crystal, symmetry, theory, result
cubic Sc₃AsTe₃, Pm-3m, r2SCAN+rVV10, bulk modulus 68 GPa
Sc2Hf3N4, C2/m, r2SCAN with the coupling to phonons, electronic specific heat coefficient γ calculated with r2SCAN 10.51 mJ/(mol K²)
orthorhombic Th₃WN₆, Cmc2₁, r2SCAN meta-GGA, calculated electronic band gap 2.55 eV
orthorhombic TaCoGe, Pnma, r2SCAN meta-GGA, shear modulus 116 GPa; tensile modulus 299 GPa